r2SCAN+rVV10 predicts that a free-standing (101) film of 8 cation layers cut from non-polar orthorhombic (Pbcn) ZrO2 (indexed on a 5.0 × 5.6 × 5.2 Å cell, with 2 H2O taken up on each face per 41 Å² cell) (remark: not checked against measurements; the Pbcn crystal isn't quite a minimum; it may have no barrier to the lower form; only metastable) has a separation of cation layers 1 and 2 (layer 1 outermost, mean of the two faces) of 1.555 angstrom, a separation of cation layers 2 and 3 (layer 1 outermost, mean of the two faces) of 1.929 angstrom, a separation of cation layers 3 and 4 (layer 1 outermost, mean of the two faces) of 1.692 angstrom and a separation of cation layers 4 and 5 (layer 1 outermost, mean of the two faces) of 1.905 angstrom.
r2SCAN gives an O atom (bonded to 2 In and 1 Ga at 1.82 to 2.10 Å) in amorphous oxide with a metal composition of In:Ga:Zn = 10:1:1 (pristine, quenched model 2) (remark: such values missed their lab check; a learned potential made the glass) an electric quadrupole coupling constant C_Q of the O-17 nucleus of 5.12 MHz and a ηQ of 0.12.
ωB97M-V//ωB97X-D3(BJ) predicts that the homogeneous gas reaction SiHCl3 + SiH2 → SiH2ClSiHCl2 (bond insertion) (remark: this method missed its lab check on activation energies) has an activation enthalpy at 298 K relative to the separated reactants on the singlet surface of -17.6 kJ mol⁻¹.
HSE06 on r2SCAN geometries predicts that an O atom (bonded to 1 Ga and 2 Zn at 1.83 to 2.02 Å) in a-InGaZnO4 at a low density of 4.75 g/cm³ (pristine, quenched model 5) (remark: such values missed their lab check; a learned potential made the glass) has an electric quadrupole coupling constant C_Q of the O-17 nucleus of 5.33 MHz.
r2SCAN+rVV10 predicts that a neutral O atom on N's site in Ga-adatom-stabilized clean GaN(000-1)-(2×2) surface (lateral cell area of 1.05 nm²) (remark: includes a rearrangement of the surface; the polar slab has an unscreened field; the reference has a trapped carrier, so it depends on that one's depth) has a Bader charge of the O atom (in the top atomic layer (a site that bears an adatom)) of -1.33 e and a Bader charge of the O atom (in the third atomic layer) of -1.34 e.
B2GP-PLYP-D3(BJ)//ωB97X-D3(BJ) gives the gas-phase ion-pair formation e⁻ + ZrCpF3 → ZrF3⁺ + Cp⁻ + e⁻ (remark: not checked against measurements) a thermodynamic threshold energy at 0 K of 10.41 eV.
PBE0-D3(BJ) gives the gas-phase reaction Al(N(CH3)2)Cl2 → AlHCl2 + CH3NCH2 an abs(ν_imag) at the TS of 557 1/cm, a C-H separation at the saddle point for the dissociating bond of 1.775 angstrom, an Al-N separation at the saddle point for the dissociating bond of 1.93 angstrom and a length of the forming Al-H bond in the transition state of 1.692 angstrom.
PBE0-D3(BJ) gives gaseous MoO(OMe)4 a closest Mo-O separation between the central atom and its ligands of 1.664 angstrom, a longest Mo–O coordination distance at the Mo center of 1.904 angstrom, a partial charge on the central Mo from IAO population analysis of 1.87 e and an atoms-in-molecules (AIM) charge of the central Mo atom of 2.80 e.
HSE06 predicts that oxygen vacancy near the Al2O3/Ge(001) interface (d = 3.5 Å into a-Al2O3 from interface #1, Ge(001) (upper face)/Al2O3, site CN = 3 (to Al)) (remark: one site in one model; shallow levels aren't counted; includes a wider rearrangement of the stack; a lower structure may be missing) has a charge state stable for all Fermi levels in the Ge band gap of 2 e.
PBEsol predicts that AsLaNiO in P4/nmm, No. 129 (r2SCAN-optimized geometry) has a ballistic conductance per unit area across the (001) plane of 0.0416 ×10¹⁵ S/m², a ballistic conductance per unit area across the (100) plane of 0.575 ×10¹⁵ S/m², a ballistic conductance per unit area across the (110) plane of 0.547 ×10¹⁵ S/m², a ballistic conductance per unit area across the (101) plane of 0.515 ×10¹⁵ S/m² and a ballistic conductance per unit area across the (111) plane of 0.516 ×10¹⁵ S/m².
r2SCAN+rVV10 gives monoclinic (P21/c) HfO2 with Ta on 6.25% of cation sites and N on 3.12% of anion sites (fully relaxed Hf30Ta2O62N2 supercell, one special quasi-random structure) an ECN of N of 3.6 and an average length of bonds to N of 2.114 angstrom.
RPBE on rescaled rev-vdW-DF2 geometries gives subsurface interstitial C under the Si-terminated PtSi(011) surface (axes b < a < c, 1.3 C atoms/nm², most stable site up to 2.37 Å deep) (remark: the same calculation in rev-vdW-DF2 missed its lab check on pure metals; a host atom moved far off its site) an E_abs(C) relative to gas-phase CH4 minus 2 H2 (negative = energetically favorable) of 4.31 eV and an energy referenced to carbon adsorbed on the surface of 0.73 eV.